DFT results

The band of the symmetric Si-Cl stretch of Cl bonded to Si (mixed with the skeletal bend at Si bonded to C, two Cl and O; one mode per cell) at the reacting site after the step O-H* + Si(nPr)Cl3 → O-Si(nPr)Cl2* + HCl on hydroxylated α-cristobalite SiO2(101) (single silanols, 4.9 OH/nm²) (simulation cell of 1.6 nm²) was studied in PBEsol (remark: such values missed their lab check in r2SCAN+rVV10; the product may have lower forms), where its harmonic wavenumber equals 488 cm-1.
A Si vacancy defect complexed with a substitutional B impurity at the Si site in zinc blende Si0.5Ge0.5 (an ordered alloy, charge -1, Cs symmetry, local vibrational mode: the highest of 3, mainly a stretch of Ge-B) was studied in r2SCAN (remark: a nearby empty level may soften the modes too much; another spin is lower in r2SCAN), where its harmonic wavenumber equals 566 cm-1, its harmonic wavenumber (64-site cell, one k-point) equals 561 cm-1 and its harmonic wavenumber (¹⁰B in place of ¹¹B at the defect's B) equals 592 cm-1.
The band of the rock of CH3 bonded to Si (mixed with the wag of SiH2 bonded to C and Si; Si-C stretch of CH3 bonded to Si; the lower in wavenumber of 2 such; one mode per cell) at the reacting site before the step SiH2CH3* → SiH* + CH4(g) (at two bonded surface atoms (Si-SiH2CH3 and Si-H)) on H/Si(110) (H-capped everywhere but the reacting site) (simulation cell of 1.3 nm²) was studied in r²SCAN+rVV10, where its harmonic wavenumber equals 670 cm-1 and its harmonic wavenumber with D in place of H equals 497 cm-1.
The H interstitial complexed with a substitutional Fe impurity at the Ga site in gallium mononitride (charge 0, Cs symmetry, local vibrational mode: the 2nd highest of 4, a bend or wag of H across its bond to N) was studied in RPBE at r²SCAN's lattice, where its harmonic wavenumber equals 869 cm-1.
Within PBEsol, the band of the skeletal bend at N bonded to two C, Hf and Ru (the lower in wavenumber of 2 such; one mode per cell) at the reacting site after the step Hf(NMe2)4 → Hf(NMe2)3* + NMe2* on Ru(0001) with no preadsorbed species (simulation cell of 1.0 nm²) (remark: such values missed their lab check in r2SCAN+rVV10; the product may have lower forms) is found to have a harmonic wavenumber of 418 cm-1.
Within PBEsol at r²SCAN's lattice, a substitutional Sr impurity at the Hf site complexed with a substitutional S impurity at the O site in monoclinic hafnium(IV) oxide [P2_1/c] (charge +4, at a 3-fold site of O, C1 symmetry, local vibrational mode: the 3rd highest of 3, mainly a stretch of O-S) (remark: its lab check passed, but had no case like this; may lie within the host's longitudinal optical band) is found to have a harmonic wavenumber of 831 cm-1.
The H interstitial complexed with a C self-interstitial in 4H-carborundum (4H polytype, charge 0, Cs symmetry, local vibrational mode: the 3rd highest of 7, shared by the defect's C and H) was studied in PBEsol at r²SCAN's lattice, where its harmonic wavenumber equals 1355 cm-1.
Within rev-vdW-DF2, the band of the bend of OH bonded to two Al (the highest in wavenumber of 4 such; one mode per cell) at the reacting site after the step O-H* + O-MoF5* → (O)2MoF4* + HF (earlier: MoF6 binds at O-H and loses F as HF) on hydroxyl-terminated α-Al2O3(0001) (15.3 μ-OH/nm²) (simulation cell of 1.4 nm²) (remark: such values missed their lab check in r2SCAN+rVV10; the product may have lower forms) is found to have a harmonic wavenumber of 1045 cm-1.
The band of the rock of CH3 bonded to N (mixed with the N-C stretch of CH2 bonded to C and N; the higher in wavenumber of 2 such; 3 modes per cell) at the reacting site after the step Ge-H* + Hf(NEtMe)4 → Ge-Hf(NEtMe)3* + HNEtMe on Ge(100)-(2×1), with one H on each dimer atom (1.3 nm² cell) was studied in rev-vdW-DF2 (remark: the product may have lower forms), where its harmonic wavenumber (intensity-weighted mean) equals 1223 cm-1.
Within r²SCAN+rVV10, the band of the N-C stretch of CH3 bonded to N (the 3rd highest in wavenumber of 3 such; 2 modes per cell) at the reacting site after the step N-H* + Hf(NEtMe)4 → N-Hf(NEtMe)3* + HNEtMe on AlN(10-10) fully covered with Al–NH2 and N–H groups (one adsorbate per top-layer Al or N) (simulation cell of 0.9 nm²) (remark: noisy force constants; the product may have lower forms) is found to have a harmonic wavenumber (intensity-weighted mean) of 995 cm-1.
The O interstitial complexed with the H interstitial in β-trisilicon tetranitride (charge +1, C1 symmetry, local vibrational mode: the highest of 2, mainly a stretch of O-H) was studied in HSE06 at r²SCAN's lattice, where its harmonic wavenumber equals 3557 cm-1.
Within ωB97X-D3(BJ), gaseous PF3⁻ (doublet, anion of: phosphorus trifluoride) (remark: the ion is at best metastable) is found to have a harmonic wavenumber (mode 1 of 6 in ascending order) of 114 cm-1, a harmonic wavenumber (mode 2 of 6 in ascending order) of 306 cm-1, a harmonic wavenumber (mode 3 of 6 in ascending order) of 405 cm-1, a harmonic wavenumber (mode 4 of 6 in ascending order) of 419 cm-1, a harmonic wavenumber (mode 5 of 6 in ascending order) of 492 cm-1 and a harmonic wavenumber (mode 6 of 6 in ascending order) of 753 cm-1.